Simulation summary

## 2H-tungsten diselenide, vacancy–H complex (V_{Se}–H_{i}), 2H polytype, at the measured lattice, charge +1, atom: Se with 3 W at 2.51 to 2.53 Å, 4.2 Å from the defect
r²SCAN results
Bader charge of Se (ground state): -0.50 e
change in the Bader charge of Se (from the perfect crystal): 0.04 e